DFT results

* ordered NbCoSi0.5Ge0.5 (P-4m2, no. 115): LDA (remark: doubtful: it includes the strain energy of another functional's geometry) energy of mixing ΔE_mix (reference states: NbCoGe and NbCoSi, both in space group F-43m) -0.004 meV per atom